Within HSE06 hybrid DFT, the Vac<sub>Cd</sub> defect in CdAlSbTe (R3m, #160) (remark: further charges may be stable) is found to have a double acceptor level (1−/2−) above E<sub>v</sub> of 0.74 eV and a double acceptor level (1−/2−) below E<sub>c</sub> of 1.04 eV. The Si<sub>N</sub> defect in Hf<sub>2</sub>N<sub>2</sub>S (P-3m1, #164) was studied in r²SCAN with HSE06 band edges (remark: further charges may be stable), where its triple donor level (3+/2+) above E<sub>v</sub> equals 1.13 eV, its triple donor level (3+/2+) below E<sub>c</sub> equals 0.63 eV, its double donor level (2+/1+) above E<sub>v</sub> equals 1.17 eV, its double donor level (2+/1+) below E<sub>c</sub> equals 0.59 eV, its donor level (1+/0) above E<sub>v</sub> equals 1.44 eV and its donor level (1+/0) below E<sub>c</sub> equals 0.33 eV. Within r²SCAN with HSE06 band edges, the N<sub>O</sub> defect in Sr<sub>2</sub>GeO<sub>4</sub> (P2<sub>1</sub>/c, #14) (site 4e at 0.28 0.52 0.06) is found to have an acceptor level (0/1−) above E<sub>v</sub> of 3.04 eV and an acceptor level (0/1−) below E<sub>c</sub> of 2.48 eV. Sn on Zn's site in inverse spinel Zn2SnO4 (Imma) (site 4c at 0.25 0.25 0.25) was studied in DD-RSH-CAM (remark: further charges may be stable), where its double donor level (2+/1+) above E<sub>v</sub> equals 4.20 eV, its double donor level (2+/1+) below E<sub>c</sub> equals 0.11 eV, its donor level (1+/0) above E<sub>v</sub> equals 4.28 eV and its donor level (1+/0) below E<sub>c</sub> equals 0.03 eV. Within HSE06 hybrid DFT, interstitial Ge in pseudowollastonite-type BaGeO3 (C2/c) (remark: further charges may be stable) is found to have a transition level (4+/2+) above E<sub>v</sub> of 1.45 eV, a transition level (4+/2+) below E<sub>c</sub> of 3.97 eV, a double donor level (2+/1+) above E<sub>v</sub> of 3.98 eV, a double donor level (2+/1+) below E<sub>c</sub> of 1.44 eV, a donor level (1+/0) above E<sub>v</sub> of 4.07 eV and a donor level (1+/0) below E<sub>c</sub> of 1.35 eV. Within r²SCAN with HSE06 band edges, the F<sub>O</sub> defect in BaSr<sub>2</sub>O<sub>3</sub> (barium strontium oxide) (P-3m1, #164) (site 2d at 1/3 2/3 0.82) (remark: further charges may be stable) is found to have a donor level (1+/0) above E<sub>v</sub> of 4.14 eV and a donor level (1+/0) below E<sub>c</sub> of 0.01 eV. Ta<sub>Zr</sub>–H<sub>i</sub> in m-ZrO<sub>2</sub> was studied in r2SCAN meta-GGA, where its transition level (2+/0) above E<sub>v</sub> equals 2.95 eV and its acceptor level (0/1−) above E<sub>v</sub> equals 4.18 eV. N<sub>C</sub>–C<sub>i</sub> in cubic diamond (C) was studied in HSE06 hybrid DFT, where its donor level (1+/0) above E<sub>v</sub> equals 0.72 eV, its donor level (1+/0) below E<sub>c</sub> equals 4.58 eV, its acceptor level (0/1−) above E<sub>v</sub> equals 4.02 eV and its acceptor level (0/1−) below E<sub>c</sub> equals 1.28 eV. The C<sub>As</sub> defect in luzonite Ga<sub>0.75</sub>Al<sub>0.25</sub>As was studied in r²SCAN with HSE06 band edges, where its acceptor level (0/1−) above E<sub>v</sub> equals 0.04 eV and its acceptor level (0/1−) below E<sub>c</sub> equals 1.62 eV. Within HSE06 hybrid DFT, the Vac<sub>N</sub> defect in SrBe<sub>2</sub>N<sub>2</sub> (strontium beryllium nitride) (I4/mcm, #140) (remark: further charges may be stable) is found to have a triple donor level (3+/2+) above E<sub>v</sub> of 0.41 eV, a triple donor level (3+/2+) below E<sub>c</sub> of 2.65 eV, a double donor level (2+/1+) above E<sub>v</sub> of 0.96 eV, a double donor level (2+/1+) below E<sub>c</sub> of 2.11 eV, a donor level (1+/0) above E<sub>v</sub> of 3.02 eV and a donor level (1+/0) below E<sub>c</sub> of 0.04 eV. The N<sub>Te</sub> defect in Cu<sub>2</sub>CdGeTe<sub>2</sub>Se<sub>2</sub> (C2, #5) was studied in r²SCAN+rVV10 with HSE06 band edges, where its acceptor level (0/1−) above E<sub>v</sub> equals 0.04 eV and its acceptor level (0/1−) below E<sub>c</sub> equals 0.75 eV. Within r²SCAN with HSE06 band edges, N on Se's site in YAgSe2 (P212121) (site 4a at 0.23 0.99 0.53) is found to have an acceptor level (0/1−) above E<sub>v</sub> of 0.03 eV and an acceptor level (0/1−) below E<sub>c</sub> of 2.03 eV.